DFT results

DFT (PBEsol) run on Co2RhAl3 in Cmmm, on the lattice of Ru2RhAl3 finished: lowest optical phonon at the zone centre (negative if imaginary) = 127.7 cm⁻¹